## Cd₂SeTe (R3m), N at the Se position, x_N = 14.3%
DFT-PBEsol results
unit-cell edge length a: 4.356 Å
c lattice constant: 21.80 Å
avg. dopant–NN distance (4 neighbors): 2.165 Å
atomic volume change ΔΩ/Ω_0: -4.393 %

## (11-20) TaWC surface (P3m1), d_slab = 4.6 Å
DFT-PBEsol results
WF: 3.88 eV

## CdZn₅S₃Se₃ (Cm)
PET-OMAD-S (machine-learned potential) results
formation energy from the elements: -0.70 eV/atom

## fluorite-type lutetium dihydride, Ta at the Lu position, 1 out of 8
DFT-r2SCAN results
substitution energy: 2.11 eV

## Hf₂Mn (Fd-3m), neutral Hf vacancy (14-fold site), supercell size: 24 atoms
DFT-PBEsol results
mean outward relaxation of the nearest neighbours around the defect: 0.013 Å
largest displacement of a host atom: 0.183 Å

## TiSnSe₄ (C2/m), atomically thin sheet, 1 ML
DFT (LDA) results
N(E) within ~0.2 eV of E_F: 0.221 states/eV per atom

## TiMoCN (P3m1), B at the C position (site 2 of 2), 1 out of 8
DFT-r2SCAN results
substitution energy: 0.84 eV

## Hf₂Pt₂SeS₇, atomically thin sheet
DFT-PBEsol results
average nearest-neighbour interatomic distance: 2.449 Å
thickness between the outermost atoms: 3.155 Å
unit-cell edge length a: 3.589 Å
b lattice parameter: 11.91 Å
average distance from Se to its 3 nearest neighbors: 2.476 Å
average distance from S to its 3 nearest neighbors: 2.476 Å

## ZrO2 (Pca21), (100) surface, 10.5 Å film
HSE06@PBE results
IP: 8.50 eV

## Ga2AuBi3 (P6/mmm), (11-20) surface, 8.2 Å film
DFT-PBEsol results
WF: 3.99 eV

## (11-20) Ga₂AlP₃ surface (P3m1), d_slab = 5.8 Å
PET-OMAD-S (machine-learned potential) results
surface energy σ: 0.97 J/m²

## Ge₃Si (P3m1), neutral Si vacancy (site 2 of 2), supercell size: 32 atoms, chemical potential limit: Ge-rich
PET-MAD-S 1.6 (machine-learned potential) results
defect formation enthalpy ΔH_f: 2.73 eV

## SnSiC₂ (P3m1), neutral H interstitial, supercell size: 32 atoms
DFT-PBEsol results
calculated widest gap in the density of states around E_F: 1.016 eV
calculated ε(lowest unoccupied) − ε(highest occupied): 0.000 eV

## (11-20) CSi₃ surface (P3m1), d_slab = 3.4 Å
PBE+D3(BJ) results
IP: 4.59 eV

## (010) silver copper sulfide surface (Cmcm), d_slab = 13.5 Å
DFT-HSE06 results
IP: 5.48 eV

## bcc Fe (Im-3m), (001) surface, 5.6 Å film
EAM (force field) results
surface energy σ: 1.78 J/m²
measured: Fe (δ, Im-3m): mean surface energy 2.08 J/m² (solid at melting point)